First-principles data

1. Mo(110) (clean), band of the Si-Cl stretch of Cl bonded to Si (mixed with the symmetric Mo-Si stretch of Si bonded to Cl and three Mo; one mode per cell) at the reacting site before the step SiH2Cl* → SiH2* + Cl* (earlier: SiH2Cl2 dissociates at its bond to Cl), slab model with a cell area of 1.1 nm²: rev-vdW-DF2 (remark: not checked against measurements) infrared intensity (per cell, field normal to the surface) 63 km/mol
2. TiAl3 in I4/mmm, S trapped at a vacancy of Ti: r²SCAN+rVV10 on rescaled r²SCAN geometries (remark: not checked against measurements) log10 of the vacancies per host atom needed to trap half of the S (100 °C) -38.0, log10 of the vacancies per host atom needed to trap half of the S (400 °C) -21.7, log10 of the vacancies per host atom needed to trap half of the S (800 °C) -14.2
3. adsorbed CHC(O)O on Pt(111): optB88-vdW//rev-vdW-DF2 (remark: the same calculation in rev-vdW-DF2 missed its lab check) formation energy (against CH4(g), H2O(g) and H2(g)) 3.38 eV
4. baddeleyite (zirconia), tantalum–strontium defect pair (Ta_Zr–Sr_Zr), charge 0, spin 1/2, about C1 symmetry, nucleus: Ta with 7 O at 1.86 to 2.26 Å, part of the defect, 3.92 Å from the atom with the most spin: HSE (remark: transition-metal guests' couplings missed their lab check; this charge is never the stable one; the PAW potential made test molecules' isotropic parts too large; the isotropic part lacks core polarization; in a test radical the isotropic part was over 25% off the all-electron value) principal ¹⁸¹Ta hyperfine value (smallest in size) -0.16 MHz, principal ¹⁸¹Ta hyperfine value (middle in size) -0.47 MHz, principal ¹⁸¹Ta hyperfine value (largest in size) -0.51 MHz
5. gallium phosphide (GaP) in F-43m, P primary knock-on atom (PKA), 4-fold coordinated by Ga, 144 atoms in the cell, 0 K, knock-on direction ≈3° from [111] and 68° from an outward bond vector, Ga atom 4.0 Å ahead and 2.0 Å off that line, one run with recoil energy 11.9 eV: r²SCAN molecular dynamics distance of the struck atom from its site (at 435 fs) 3.73 Å, distance of the struck atom from its site (at 651.94 fs) 3.46 Å
6. MoO2Cl2 adsorbed on bare InAs(110), coverage 0.64 per nm², intact: rev-vdW-DF2//r²SCAN+rVV10 (remark: the same calculation in r2SCAN+rVV10 missed its lab check) adsorption energy (negative if bound) -1.16 eV
7. amorphous In-Ga-Zn oxide (In:Ga:Zn = 3:2:1), O atom (bonded to 1 In and 2 Ga; 2.93 Å from the defect) at an O vacancy (charge 0; the missing O was bonded to 1 In and 2 Ga; nearest metals Ga at 1.5 Å, Ga at 1.7 Å, In at 2.7 Å, Ga at 3.3 Å and Zn at 3.6 Å): LAK on r²SCAN geometries (remark: such values missed their lab check; a learned potential made the glass) quadrupole coupling C_Q of ¹⁷O 5.60 MHz
8. ordered Hf0.5Zr0.5O2 in Pc, chromium on the hafnium site, polar orthorhombic phase, Hf and Zr in alternate (001) planes, charge +1, spin 1/2, about C1 symmetry, nucleus: O with 2 Zr at 2.12 to 2.39 Å, 1 Cr at 2.13 Å and 1 Hf at 2.26 Å, 2.13 Å from the atom with the most spin: r²SCAN on HSE06 geometries (remark: may be spin-contaminated) quadrupole coupling eQVzz/h of ¹⁷O -2.28 MHz, net spin on the atom (in its Voronoi cell) 0.004 electrons
9. a-InGaZnO (In:Ga:Zn = 2:1:2), O atom (bonded to 1 In, 1 Ga and 1 Zn; 2.54 Å from the defect) at an O vacancy (charge +2; the missing O was bonded to 2 In and 1 Zn; nearest metals In at 1.7 Å, In at 2.4 Å, Zn at 2.8 Å, Ga at 3.1 Å and Zn at 3.5 Å): LAK on r²SCAN geometries (remark: such values missed their lab check; a learned potential made the glass; the sign means little, as η is near 1) quadrupole coupling C_Q of ¹⁷O -4.64 MHz
10. h-boron nitride in P63/mmc, interstitial arsenic atom: r²SCAN+rVV10 (remark: the spin is unsure; a lower state may be missing) unpaired electrons (charge -3) 0.0
11. pre-reactive complex for the protonolysis reaction B(CH3)3 + CH3CH2OH → B(CH3)2(OCH2CH3) + CH4 in the gas phase, spin singlet: PW6B95-D3(BJ)//ωB97X-D3(BJ) (remark: not checked against measurements) enthalpy at 298 K relative to the separated reactants -18.5 kJ/mol
12. initially bare monoclinic HfO2(-111), then modified (added HBr: 10.7 per nm²), recoil ejection of H3O from the surface, kick along the outward normal to the group H3O as a whole, which has no covalent bonds to the surface and whose O lies 1.57 Å below the highest atom, 1.31 nm² cell at 0 K, one trajectory after a recoil of 6.125 eV: r²SCAN molecular dynamics greatest force pulling the H3O back 1.06 eV/Å, rise of the H3O at the greatest force 0.88 Å, angle of its flight from the normal (as the H3O comes clear) 4 degrees, kinetic energy of its lateral motion (as the H3O comes clear) 0.01 eV, kinetic energy of its rotation and vibration (as the H3O comes clear) 0.07 eV, kinetic energy of the slab (as the H3O comes clear) 0.18 eV
13. a-InGaZnO (In:Ga:Zn = 1:4:1), O atom (bonded to 1 Ga and 2 Zn; 2.08 Å from the defect) at an O vacancy (charge 0; the missing O was bonded to 3 Ga; nearest metals Ga at 2.2 Å, Ga at 2.3 Å, Ga at 2.3 Å, Zn at 2.8 Å and Ga at 3.1 Å): r²SCAN (remark: such values missed their lab check; a learned potential made the glass; includes a lasting rearrangement of the glass) quadrupole coupling C_Q of ¹⁷O 5.39 MHz, field-gradient asymmetry η 0.57
14. amorphous indium zinc oxide with an atomic In:Zn ratio of 5:1, O atom (neighbours In at 2.08 Å (which has 5 O), In at 2.14 Å (6 O), In at 2.21 Å (6 O), In at 2.30 Å (6 O)), melt-quench model no. 5, without defects, 1 eV smearing, energy calibration from the experimental ZnO peak position: r²SCAN with half a core hole (remark: not checked against measurements; a learned potential made the glass) peak cross-section of the O K-edge absorption (1st of 2 peaks) 1.28 Mb, peak cross-section of the O K-edge absorption (2nd of 2 peaks) 0.87 Mb
15. Pca2₁ ZrO2 with 6.25% Er on cation sites, compensated by vacancies on 1.56% of O sites, (111) film, +2% biaxial strain, Zr30Er2O63 SQS cell, homogeneous polarization switching via Pbcm with O crossing the cation planes: GGA-PBEsol (remark: the same calculation in r2SCAN+rVV10 missed its lab check; real films switch at far lower fields) intrinsic coercive field from the path's steepest slope (forward) 17.0 MV/cm, intrinsic coercive field from the path's steepest slope (backward) 15.8 MV/cm
16. a-InGaZnO (In:Ga:Zn = 2:3:1), Ga atom (neighbours O at 1.80, 1.87, 1.87 and 1.88 Å; nearest metal Ga at 3.15 Å; 2.41 Å from the defect) at interstitial H (charge +1; as a hydroxyl; nearest metals Zn at 2.3 Å, Zn at 2.4 Å, Ga at 2.4 Å, Ga at 2.5 Å and In at 3.0 Å): HSE06 ΔSCF on r²SCAN geometries (remark: not checked against measurements; a learned potential made the glass; without the cell's charged background, about 0.2 eV higher per unit of positive charge) core-level Ga 2p binding-energy shift (relative to its element's mean in the defect-free film) 0.43 eV